First-principles data

Crystal; System; Method; Remark; Molecular adsorption energy, E(surface + molecule) − E(surface) − E(molecule) [eV]
clean (110) facet of W; "MoCl5 adsorbed on a full inhibitor layer of 1,3-dimethylimidazol-2-ylidene (bound by IMe → C5H7N2* + ½ H2; 3.4 per nm²), 1.48 nm² cell"; optB88-vdW//r²SCAN+rVV10; not checked against measurements; -2.77